Relaxed structures from a DFT study of Sb on Al's site at the Sb core of the 30° Shockley partial in AlSb (F-43m)

They can include metastable forms and reference structures, such as a clean host or a free molecule. Learned potentials proposed many of the starting structures, and made any amorphous part.

The defect in the dipole's cell (Al287Sb289), relaxed in r2SCAN:
576
Lattice="23.3494 -21.4254 1.0394 22.1577 21.4254 -0.9375 0 0 17.4789" pbc="T T T"
Sb 13.607 10.244 -0.4
Al 16.148 11.128 -0.26
Al 31.232 11.162 -0.3
Sb 18.722 6.676 -0.211
Sb 26.294 6.66 -0.172
Al 28.806 7.544 -0.23
Al 21.252 7.559 -0.173
Sb 21.217 10.233 -0.185
Sb 28.752 10.208 -0.226
Al 23.74 11.12 -0.177
Sb 16.172 13.811 -0.231
Al 18.708 14.698 -0.15
Al 26.244 14.684 -0.163
Sb 23.869 3.103 -0.091
Al 18.796 4.004 -0.141
Al 26.382 3.992 -0.116
Sb 23.727 13.796 -0.136
Sb 18.783 17.374 -0.059
Sb 26.282 17.36 -0.085
Al 16.571 0.439 0.037
Al 24.007 0.434 0.038
Al 21.321 18.282 -0.03
Sb 14.117 -0.529 0.123
Al 14.175 -3.221 0.276
Al 29.278 -3.11 0.252
Sb 31.914 -7.561 0.42
Sb 11.642 -7.103 0.413
Sb 34.464 -3.906 0.417
Al 34.444 -6.611 0.525
Sb 11.71 -4.266 0.496
Sb 8.749 -7.646 0.779
Al 6.624 -3.152 0.786
Al 37.023 -3.06 0.913
Sb 6.694 -0.461 0.938
Al 4.245 0.484 1.05
Sb 44.896 -0.463 1.17
Al 42.398 0.449 1.234
Sb 4.609 3.14 1.32
Sb 37.192 -0.399 1.367
Al 7.18 3.998 1.393
Sb 7.241 6.68 1.493
Al 37.579 4.091 1.612
Sb 37.621 6.754 1.646
Al 9.79 7.542 1.699
Sb 12.436 3.045 1.821
Sb 35.071 3.273 1.81
Al 32.585 7.647 1.81
Sb 32.562 10.314 1.837
Al 12.342 11.17 1.76
Al 14.962 3.99 1.949
Sb 14.905 6.67 1.866
Sb 30.095 6.691 1.944
Sb 17.419 10.24 1.938
Sb 10.437 -0.731 1.995
Al 30.163 4.014 2.009
Sb 22.516 6.667 2.021
Al 17.44 7.561 1.96
Al 25.036 7.551 2.014
Sb 24.988 10.222 2.009
Al 19.952 11.126 1.998
Al 27.502 11.109 1.971
Sb 19.958 13.803 2.038
Sb 32.744 -0.445 2.121
Sb 20.074 3.112 2.067
Sb 27.657 3.114 2.072
Al 22.597 3.996 2.082
Sb 27.384 13.776 2.062
Al 22.482 14.696 2.062
Al 25.07 18.28 2.129
Sb 25.31 -0.455 2.218
Al 12.816 0.412 2.24
Al 20.244 0.446 2.238
Al 27.82 0.441 2.182
Sb 22.547 17.373 2.151
Sb 17.736 -0.45 2.285
Sb 20.401 -18.296 2.393
Al 22.92 -17.39 2.357
Sb 22.995 -14.715 2.436
Al 25.522 -13.823 2.448
Al 23.011 -6.685 2.44
Sb 22.941 -4.012 2.369
Al 17.896 -3.12 2.392
Al 25.461 -3.125 2.377
Al 17.977 -13.802 2.499
Sb 17.986 -11.131 2.521
Sb 25.552 -11.146 2.476
Al 28.084 -10.26 2.526
Al 20.504 -10.247 2.474
Sb 20.495 -7.574 2.453
Sb 28.082 -7.582 2.495
Al 15.482 -6.689 2.534
Sb 15.392 -4.026 2.497
Sb 30.57 -4.007 2.479
Al 33.094 -3.07 2.533
Al 30.612 -6.685 2.579
Al 10.371 -3.351 2.632
Al 35.056 0.732 2.618
Sb 33.166 -11.186 2.687
Al 12.943 -10.284 2.686
Sb 35.713 -7.557 2.741
Sb 13.019 -7.623 2.891
Sb 7.839 -4.084 2.94
Al 7.693 -6.733 2.985
Al 38.26 -6.699 2.983
Al 8.167 0.432 3.01
Sb 38.32 -4.02 3.072
Al 40.882 -3.142 3.173
Sb 3.076 -0.463 3.242
Al 0.584 0.457 3.304
Sb 41.149 -0.472 3.399
Al 38.653 0.405 3.502
Sb 8.504 3.064 3.562
Sb 38.801 3.107 3.746
Al 11.079 3.898 3.939
Sb 11.074 6.604 3.913
Al 36.37 7.605 3.86
Al 33.868 4.191 4.007
Sb 33.825 6.832 3.999
Al 13.606 7.547 4.027
Sb 13.607 10.244 3.971
Al 28.829 7.571 4.135
Sb 28.786 10.244 4.139
Al 16.144 11.135 4.112
Al 31.297 11.147 4.053
Sb 16.162 13.819 4.144
Sb 16.254 3.107 4.176
Sb 31.427 3.114 4.179
Al 18.789 3.997 4.233
Sb 18.716 6.671 4.161
Sb 26.315 6.674 4.194
Al 21.246 7.555 4.2
Sb 21.213 10.23 4.187
Al 23.735 11.121 4.2
Al 18.7 14.699 4.227
Al 31.524 0.417 4.331
Sb 23.876 3.11 4.275
Al 26.388 4 4.251
Sb 23.695 13.797 4.259
Al 26.196 14.699 4.254
Sb 18.763 17.376 4.324
Sb 26.313 17.378 4.293
Al 21.298 18.281 4.348
Sb 21.542 -0.453 4.412
Sb 29.025 -0.457 4.412
Al 16.411 0.444 4.439
Al 24.046 0.44 4.394
Sb 24.164 -18.291 4.536
Al 21.671 -3.123 4.545
Al 19.146 -17.398 4.594
Al 26.7 -17.386 4.551
Sb 26.783 -14.711 4.636
Al 21.735 -13.823 4.628
Sb 24.274 -7.58 4.634
Al 19.241 -6.693 4.644
Sb 19.162 -4.021 4.575
Sb 26.739 -4.021 4.585
Al 29.263 -3.119 4.629
Sb 13.88 -0.475 4.556
Sb 19.217 -14.718 4.667
Al 29.323 -13.829 4.705
Sb 21.759 -11.145 4.657
Sb 29.364 -11.146 4.723
Al 16.73 -10.258 4.72
Al 24.283 -10.255 4.657
Sb 16.732 -7.589 4.706
Al 26.8 -6.695 4.666
Al 14.1 -3.142 4.67
Sb 14.224 -11.167 4.83
Al 31.903 -10.254 4.846
Sb 31.922 -7.558 4.786
Sb 34.484 -3.904 4.78
Al 11.585 -6.671 4.928
Al 34.452 -6.61 4.889
Sb 11.587 -3.988 4.905
Sb 9.094 -7.61 5.053
Al 6.678 -3.143 5.17
Al 35.116 0.729 5.234
Al 37.064 -3.094 5.26
Sb 6.962 -0.467 5.255
Al 4.434 0.458 5.383
Sb 44.817 -0.462 5.566
Al 42.32 0.45 5.64
Sb 37.429 -0.468 5.714
Sb 4.635 3.129 5.68
Al 7.195 3.996 5.741
Sb 7.249 6.679 5.848
Al 37.608 4.081 5.954
Sb 37.634 6.741 6.022
Sb 35.115 3.246 6.136
Al 9.795 7.543 6.06
Al 12.341 11.173 6.129
Sb 12.399 3.044 6.217
Sb 14.895 6.66 6.242
Al 32.578 7.636 6.215
Sb 32.56 10.294 6.226
Al 14.945 3.977 6.329
Al 30.149 4.014 6.345
Sb 30.086 6.689 6.314
Al 17.433 7.555 6.331
Sb 17.416 10.234 6.306
Al 27.52 11.112 6.337
Sb 20.083 3.113 6.434
Sb 27.646 3.112 6.442
Sb 22.525 6.671 6.388
Al 25.046 7.556 6.379
Sb 25.002 10.228 6.375
Al 19.949 11.122 6.37
Sb 19.948 13.798 6.415
Sb 27.49 13.782 6.389
Al 22.466 14.698 6.448
Sb 32.965 -0.386 6.474
Al 22.604 3.999 6.45
Sb 22.55 17.375 6.514
Al 25.072 18.291 6.49
Sb 17.765 -0.459 6.586
Sb 25.277 -0.46 6.609
Al 20.265 0.445 6.572
Al 27.776 0.439 6.583
Al 22.908 -17.39 6.729
Sb 22.936 -4.016 6.744
Al 17.886 -3.13 6.747
Sb 20.384 -18.297 6.766
Sb 22.992 -14.715 6.805
Al 25.518 -13.816 6.818
Sb 25.557 -11.14 6.843
Al 20.505 -10.249 6.847
Sb 20.494 -7.576 6.831
Al 23.01 -6.688 6.814
Sb 15.385 -4.044 6.829
Sb 30.596 -3.986 6.842
Al 25.455 -3.128 6.75
Al 12.665 0.425 6.799
Al 17.984 -13.804 6.867
Sb 17.988 -11.134 6.898
Al 28.09 -10.253 6.896
Sb 28.099 -7.573 6.86
Al 15.431 -6.717 6.879
Al 30.629 -6.67 6.944
Al 33.126 -3.036 6.889
Al 12.934 -10.297 7.007
Sb 12.924 -7.637 6.999
Sb 33.167 -11.185 7.054
Sb 35.706 -7.554 7.113
Al 10.358 -3.269 7.204
Al 7.843 -6.766 7.265
Sb 7.85 -4.104 7.33
Al 38.249 -6.693 7.364
Sb 38.3 -4.011 7.471
Sb 3.117 -0.45 7.54
Al 40.859 -3.132 7.557
Al 0.62 0.461 7.622
Al 7.994 0.49 7.566
Sb 10.365 -0.653 7.809
Sb 41.056 -0.456 7.823
Al 38.551 0.473 7.963
Sb 8.46 3.116 7.956
Sb 38.788 3.145 8.132
Al 36.367 7.615 8.223
Al 11.054 3.924 8.324
Sb 11.063 6.622 8.288
Sb 13.605 10.248 8.34
Al 33.868 4.067 8.352
Sb 33.854 6.739 8.361
Al 13.601 7.554 8.398
Al 31.29 11.145 8.425
Sb 16.278 3.111 8.542
Sb 31.393 3.142 8.538
Sb 18.728 6.683 8.529
Al 28.824 7.559 8.509
Sb 28.785 10.231 8.51
Al 16.145 11.131 8.48
Sb 16.161 13.812 8.511
Al 31.612 0.479 8.618
Sb 23.873 3.108 8.648
Al 18.802 4.011 8.599
Al 26.387 4 8.624
Sb 26.309 6.672 8.567
Al 21.258 7.564 8.567
Sb 21.223 10.238 8.556
Al 23.747 11.125 8.565
Sb 23.741 13.8 8.611
Al 18.694 14.7 8.595
Al 26.261 14.69 8.587
Sb 29.105 -0.445 8.745
Sb 18.778 17.376 8.683
Sb 26.287 17.366 8.657
Al 21.314 18.287 8.713
Sb 21.496 -0.452 8.793
Al 24.007 0.436 8.777
Al 16.575 0.454 8.779
Sb 24.172 -18.288 8.897
Al 26.709 -17.387 8.908
Sb 19.144 -4.015 8.944
Al 21.657 -3.123 8.914
Sb 14.12 -0.493 8.866
Al 19.147 -17.395 8.972
Sb 19.221 -14.718 9.037
Sb 26.786 -14.712 8.998
Al 21.739 -13.824 8.999
Sb 21.769 -11.148 9.023
Al 24.291 -10.254 9.026
Sb 24.301 -7.579 8.991
Al 19.211 -6.689 9.004
Al 26.82 -6.688 9.028
Sb 26.754 -4.012 8.95
Al 14.142 -3.175 9.027
Al 29.279 -3.112 8.991
Al 29.328 -13.838 9.068
Sb 29.364 -11.152 9.092
Al 16.715 -10.256 9.088
Sb 16.694 -7.582 9.064
Sb 14.198 -11.141 9.189
Al 31.901 -10.258 9.215
Sb 31.915 -7.561 9.159
Al 11.678 -6.873 9.213
Sb 11.709 -4.24 9.24
Sb 34.464 -3.906 9.157
Al 34.444 -6.61 9.264
Sb 9.126 -7.625 9.416
Al 6.632 -3.149 9.528
Al 37.022 -3.058 9.653
Sb 6.692 -0.456 9.68
Al 4.243 0.489 9.792
Sb 44.894 -0.459 9.911
Al 42.395 0.45 9.975
Sb 37.191 -0.397 10.109
Sb 4.606 3.145 10.061
Al 7.174 4.013 10.135
Sb 7.237 6.691 10.234
Al 37.583 4.075 10.35
Sb 37.631 6.732 10.382
Al 9.789 7.545 10.44
Al 12.34 11.172 10.501
Sb 12.441 3.07 10.562
Sb 35.07 3.275 10.557
Sb 14.908 6.68 10.606
Al 32.588 7.63 10.554
Sb 32.569 10.291 10.585
Sb 10.435 -0.666 10.735
Al 14.968 4.003 10.688
Al 30.162 4.011 10.748
Sb 30.096 6.687 10.685
Al 17.444 7.568 10.699
Sb 17.421 10.245 10.677
Sb 25.01 10.233 10.745
Al 19.953 11.129 10.736
Al 27.529 11.119 10.706
Sb 27.519 13.79 10.749
Sb 20.079 3.116 10.806
Sb 27.657 3.114 10.812
Al 22.602 4.001 10.821
Sb 22.526 6.674 10.76
Al 25.048 7.56 10.753
Sb 19.955 13.806 10.775
Al 22.478 14.7 10.794
Sb 32.744 -0.445 10.862
Al 27.821 0.442 10.92
Sb 22.547 17.376 10.889
Al 25.07 18.285 10.866
Sb 17.739 -0.451 11.022
Sb 25.312 -0.453 10.956
Al 12.823 0.444 10.984
Al 20.246 0.448 10.977
Sb 20.399 -18.295 11.135
Al 22.919 -17.389 11.098
Sb 22.947 -4.011 11.103
Al 17.89 -3.124 11.13
Al 25.465 -3.123 11.114
Sb 22.995 -14.714 11.177
Al 17.982 -13.809 11.234
Al 25.522 -13.823 11.188
Sb 25.554 -11.146 11.216
Al 20.511 -10.251 11.207
Sb 20.532 -7.579 11.155
Sb 28.084 -7.583 11.235
Al 23.037 -6.684 11.162
Sb 15.389 -4.036 11.221
Sb 30.57 -4.007 11.219
Sb 17.995 -11.139 11.253
Al 28.085 -10.261 11.266
Al 15.439 -6.712 11.264
Al 30.613 -6.685 11.319
Al 10.395 -3.279 11.349
Al 33.094 -3.07 11.273
Sb 33.165 -11.183 11.429
Al 12.942 -10.291 11.405
Sb 12.933 -7.631 11.391
Al 35.055 0.734 11.362
Sb 35.708 -7.555 11.483
Al 7.877 -6.754 11.627
Al 38.253 -6.698 11.726
Sb 7.883 -4.09 11.658
Al 8.16 0.457 11.746
Sb 38.317 -4.018 11.814
Al 40.878 -3.139 11.915
Sb 3.074 -0.459 11.983
Al 0.582 0.46 12.045
Sb 41.147 -0.47 12.141
Al 38.651 0.406 12.246
Sb 8.499 3.082 12.302
Sb 38.801 3.108 12.493
Al 36.379 7.6 12.584
Al 11.078 3.903 12.682
Sb 11.074 6.609 12.655
Sb 13.607 10.245 12.711
Al 33.867 4.202 12.754
Sb 33.828 6.845 12.752
Al 13.607 7.549 12.768
Al 31.313 11.158 12.795
Sb 16.257 3.111 12.913
Sb 31.429 3.118 12.92
Sb 18.72 6.675 12.899
Sb 26.322 6.68 12.935
Al 21.25 7.559 12.936
Al 28.837 7.578 12.876
Sb 21.219 10.234 12.922
Sb 28.8 10.25 12.88
Al 16.145 11.136 12.851
Al 23.743 11.125 12.93
Sb 16.162 13.82 12.884
Al 26.242 14.695 12.927
Sb 23.881 3.115 13.015
Al 18.793 4.001 12.971
Al 26.393 4.006 12.991
Sb 23.729 13.802 12.963
Al 18.7 14.7 12.965
Sb 26.327 17.375 13.017
Sb 21.549 -0.446 13.15
Al 24.052 0.446 13.132
Al 31.525 0.421 13.072
Sb 18.763 17.377 13.063
Al 21.298 18.282 13.086
Sb 29.026 -0.454 13.151
Al 16.417 0.449 13.174
Sb 24.163 -18.288 13.278
Al 19.145 -17.396 13.336
Al 26.7 -17.385 13.293
Al 19.304 -6.687 13.336
Sb 19.178 -4.016 13.305
Sb 26.74 -4.02 13.324
Al 21.682 -3.116 13.279
Sb 13.889 -0.473 13.289
Sb 19.217 -14.717 13.408
Sb 26.782 -14.709 13.378
Al 21.735 -13.821 13.369
Al 29.322 -13.826 13.449
Sb 21.759 -11.144 13.396
Al 16.742 -10.258 13.448
Al 24.283 -10.254 13.396
Sb 16.821 -7.591 13.369
Sb 24.276 -7.578 13.371
Al 26.801 -6.694 13.405
Al 14.113 -3.141 13.393
Al 29.263 -3.117 13.368
Sb 14.238 -11.178 13.54
Sb 29.362 -11.143 13.466
Sb 31.918 -7.557 13.53
Al 11.653 -6.687 13.536
Sb 34.482 -3.903 13.522
Al 31.901 -10.253 13.588
Al 34.449 -6.609 13.632
Sb 11.602 -3.998 13.608
Sb 9.15 -7.599 13.803
Al 6.695 -3.155 13.882
Al 37.062 -3.093 14.002
Sb 6.97 -0.475 13.985
Al 35.115 0.732 13.977
Al 4.441 0.455 14.121
Sb 44.816 -0.461 14.306
Al 42.319 0.452 14.381
Sb 4.637 3.127 14.42
Sb 37.427 -0.467 14.457
Al 7.196 3.995 14.486
Sb 7.25 6.678 14.592
Al 37.606 4.094 14.698
Sb 37.63 6.756 14.765
Al 9.796 7.543 14.803
Sb 35.116 3.25 14.878
Al 12.341 11.173 14.87
Sb 12.397 3.028 14.957
Sb 14.894 6.654 14.981
Al 32.587 7.69 14.964
Sb 17.418 10.233 15.044
Sb 32.582 10.365 14.989
Al 14.942 3.969 15.067
Al 30.157 4.03 15.085
Sb 22.523 6.672 15.126
Sb 30.1 6.71 15.056
Al 17.432 7.553 15.069
Al 25.044 7.555 15.117
Sb 24.997 10.226 15.111
Al 19.951 11.121 15.105
Al 27.514 11.108 15.071
Sb 19.963 13.798 15.142
Sb 27.454 13.776 15.096
Sb 32.964 -0.384 15.215
Sb 20.086 3.119 15.172
Sb 27.653 3.121 15.182
Al 22.606 4.002 15.189
Al 22.487 14.696 15.162
Sb 22.557 17.373 15.246
Al 25.08 18.284 15.219
Sb 25.281 -0.455 15.348
Sb 17.777 -0.446 15.322
Al 27.78 0.446 15.321
Al 20.275 0.454 15.31
Sb 13.21 -7.639 15.413
Sb 20.384 -18.294 15.508
Al 22.907 -17.388 15.472
Sb 22.989 -14.712 15.548
Al 15.618 -6.684 15.542
Sb 15.423 -4.029 15.545
Sb 22.939 -4.012 15.483
Al 17.916 -3.112 15.478
Al 25.458 -3.125 15.489
Al 12.666 0.403 15.535
Al 17.982 -13.797 15.607
Al 25.516 -13.814 15.56
Sb 17.989 -11.127 15.636
Sb 25.553 -11.137 15.586
Al 28.087 -10.251 15.639
Al 20.506 -10.243 15.586
Sb 20.496 -7.57 15.563
Sb 28.091 -7.571 15.605
Al 23.012 -6.685 15.553
Sb 30.594 -3.984 15.583
Al 33.124 -3.034 15.63
Al 12.978 -10.258 15.704
Al 30.623 -6.669 15.688
Sb 33.167 -11.185 15.796
Sb 35.707 -7.554 15.854
Al 10.356 -3.327 15.903
Al 7.793 -6.765 15.979
Al 38.251 -6.694 16.105
Sb 7.839 -4.111 16.062
Sb 38.301 -4.012 16.211
Al 40.86 -3.131 16.297
Sb 3.122 -0.456 16.275
Al 8.009 0.463 16.301
Al 0.624 0.459 16.36
Sb 10.375 -0.71 16.541
Sb 41.054 -0.454 16.563
Al 38.55 0.48 16.704
Sb 8.467 3.095 16.692
Sb 38.786 3.154 16.874
Sb 11.065 6.615 17.027
Al 36.362 7.649 16.963
Al 11.056 3.914 17.063
Al 33.868 4.08 17.09
Sb 33.855 6.756 17.1
Al 13.602 7.549 17.137
Sb 16.271 3.098 17.281
Sb 31.395 3.148 17.277
Al 31.612 0.484 17.357
Sb 21.496 -0.452 17.533
Sb 29.105 -0.442 17.485
Sb 24.174 -18.29 17.636
Al 26.711 -17.389 17.648
Al 19.146 -17.39 17.714
Sb 26.786 -14.713 17.737
Al 21.735 -13.819 17.741
Sb 24.282 -7.575 17.743
Sb 19.149 -4.012 17.684
Sb 26.751 -4.011 17.691
Al 21.661 -3.121 17.655
Sb 19.216 -14.712 17.78
Al 29.329 -13.839 17.811
Sb 29.364 -11.153 17.833
Sb 21.763 -11.142 17.766
Al 24.286 -10.251 17.768
Al 16.721 -10.246 17.828
Sb 16.715 -7.573 17.805
Al 19.229 -6.686 17.75
Al 26.807 -6.687 17.774
Sb 14.19 -11.097 17.926
Al 31.901 -10.257 17.955
